Calculated properties

Q: What does r²SCAN give for cubic CuF3 (copper trifluoride) (Im-3, No. 204)?
A: The Cu 3d orbital occupancy per atom is 8.7, the band center ε_3d − E_VBM of occupied Cu states is -3.02 eV, the F 2p orbital occupancy per atom is 5.6 and the band center ε_2p − E_VBM of occupied F states is -1.92 eV.

Q: What does r²SCAN give for monoclinic Sr2InIO6 (C2/m, No. 12)?
A: The O 2p orbital occupancy per atom is 5.0 and the band center ε_2p − E_VBM of occupied O states is -3.49 eV.

Task: estimate the r²SCAN result for orthorhombic Ca2Au3Ga (Pmm2, No. 25).
Answer: Au 5d orbital occupancy per atom 9.8, occupied Au 5d band center relative to the Fermi level -4.65 eV, Ga 4s orbital occupancy per atom 1.5, occupied Ga 4s band center relative to the Fermi level -6.31 eV, Ga 4p orbital occupancy per atom 2.7 and occupied Ga 4p band center relative to the Fermi level -2.48 eV

Task: estimate the r2SCAN+U result for trigonal Ni3AlO6 (P-3m1, No. 164).
Answer: Ni 3d orbital occupancy per atom 8.1, occupied Ni 3d band center relative to the Fermi level -3.86 eV, Al 3p orbital occupancy per atom 0.6, occupied Al 3p band center relative to the Fermi level -4.85 eV, O 2p orbital occupancy per atom 5.0 and occupied O 2p band center relative to the Fermi level -4.01 eV

Q: What does r2SCAN+rVV10 give for monoclinic C5H8Cl3MnNO (P21/c, No. 14)?
A: The N 2p orbital occupancy per atom is 2.8, the band center ε_2p − E_VBM of occupied N states is -7.33 eV, the H 1s orbital occupancy per atom is 0.5, the band center ε_1s − E_VBM of occupied H states is -7.23 eV, the Mn 3d orbital occupancy per atom is 5.2 and the band center ε_3d − E_VBM of occupied Mn states is -1.95 eV.

Q: What does r²SCAN give for tetragonal Pd4PtAu (P4/mmm, No. 123)?
A: The Pd 4d orbital occupancy per atom is 9.3, the occupied Pd 4d band center relative to the Fermi level is -2.48 eV, the Pt 5d orbital occupancy per atom is 8.9, the occupied Pt 5d band center relative to the Fermi level is -3.17 eV, the Au 5d orbital occupancy per atom is 9.7 and the occupied Au 5d band center relative to the Fermi level is -4.06 eV.

Task: estimate the r²SCAN result for cubic Ag4InSb (F-43m, No. 216).
Answer: Ag 4d orbital occupancy per atom 9.8, occupied Ag 4d band center relative to the Fermi level -4.84 eV, In 5s orbital occupancy per atom 1.6, occupied In 5s band center relative to the Fermi level -4.64 eV, In 5p orbital occupancy per atom 2.0 and occupied In 5p band center relative to the Fermi level -3.62 eV

Q: What does r²SCAN give for cubic Ti3InH (Pm-3m, No. 221)?
A: The H 1s orbital occupancy per atom is 1.2 and the occupied H 1s band center relative to the Fermi level is -6.79 eV.

Task: estimate the r²SCAN result for rhombohedral CaPd2Al (R-3m, No. 166).
Answer: Pd 4d orbital occupancy per atom 9.5, occupied Pd 4d band center relative to the Fermi level -3.26 eV, Al 3p orbital occupancy per atom 2.3 and occupied Al 3p band center relative to the Fermi level -2.92 eV

Q: What does r²SCAN give for trigonal ordered Sr0.5Ca0.5Si2 (P-3m1, No. 164)?
A: The Si 3p orbital occupancy per atom is 3.2 and the occupied Si 3p band center relative to the Fermi level is -3.77 eV.

Q: What does r²SCAN give for cubic MgPtCuGa (F-43m, No. 216)?
A: The Ga 4p orbital occupancy per atom is 2.9 and the occupied Ga 4p band center relative to the Fermi level is -3.92 eV.

Q: What does r2SCAN+rVV10 give for monoclinic C6H4F2 (difluorobenzene) (P21/c, No. 14)?
A: The C 2p orbital occupancy per atom is 2.7, the band center ε_2p − E_VBM of occupied C states is -4.76 eV, the H 1s orbital occupancy per atom is 0.7, the band center ε_1s − E_VBM of occupied H states is -5.82 eV, the F 2p orbital occupancy per atom is 5.3 and the band center ε_2p − E_VBM of occupied F states is -5.66 eV.

Q: What does r²SCAN give for hexagonal SrNi4B (P6/mmm, No. 191)?
A: The Ni 3d orbital occupancy per atom is 8.9, the occupied Ni 3d band center relative to the Fermi level is -1.72 eV, the B 2p orbital occupancy per atom is 2.8 and the occupied B 2p band center relative to the Fermi level is -4.07 eV.

Q: What does r²SCAN give for D024 TiPt3 (P63/mmc)?
A: The Ti 3d orbital occupancy per atom is 2.7, the occupied Ti 3d band center relative to the Fermi level is -3.30 eV, the Pt 5d orbital occupancy per atom is 8.9 and the occupied Pt 5d band center relative to the Fermi level is -3.99 eV.

Task: estimate the r²SCAN result for tetragonal RhIrGa4 (I41/amd, No. 141).
Answer: Ga 4p orbital occupancy per atom 1.9 and occupied Ga 4p band center relative to the Fermi level -3.98 eV

Q: What does r2SCAN+rVV10 give for orthorhombic C4H6AgN3O5 (Pnma, No. 62)?
A: The Ag 4d orbital occupancy per atom is 9.9, the band center ε_4d − E_VBM of occupied Ag states is -1.19 eV, the C 2p orbital occupancy per atom is 2.3, the band center ε_2p − E_VBM of occupied C states is -6.57 eV, the O 2p orbital occupancy per atom is 4.6 and the band center ε_2p − E_VBM of occupied O states is -4.14 eV.